Simulation summary

crystal	system	functional	remark	ΔE_el for the reaction [eV]	reaction Gibbs energy at 200 °C with all gaseous species at partial pressures of 1 bar [eV]	reaction Gibbs energy at 300 °C with all gaseous species at partial pressures of 1 bar [eV]	reaction Gibbs energy at 400 °C with all gaseous species at partial pressures of 1 bar [eV]
the reaction 2 WOCl4(g) + 3 HCHO(g) → W(s) + WO2Cl2(g) + 3 CO(g) + 6 HCl(g)	-	RPBE//rev-vdW-DF2	this method missed its lab check, putting depositions too far uphill	2.50	-1.32	-2.00	-2.69
reaction Ru(hfac)2(CO)2(g) + CH3CH2OH(g) → Ru(s) + 2 Hhfac(g) + CH3CHO(g) + 2 CO(g)	Hhfac: hexafluoroacetylacetone (enol), hfac: hexafluoroacetylacetonate	optB88-vdW//rev-vdW-DF2	this method missed its lab check, putting depositions too far uphill	3.00	0.23	-0.29	-0.80
the reaction NiCl2(g) + 1/2 N2H4(g) → Ni(s) + 1/2 N2(g) + 2 HCl(g)	-	r2SCAN+rVV10//rev-vdW-DF2	this method missed its lab check, putting depositions too far uphill	-1.11	-1.80	-1.90	-2.00
reaction Ti(N(CH3)2)4(g) + Si2H6(g) → TiSi2(s) + 2 HN(CH3)2(g) + 2 CH3NCH2(g) + 3 H2(g)	-	RPBE//rev-vdW-DF2	this method missed its lab check, putting depositions too far uphill	1.61	-1.65	-2.28	-2.90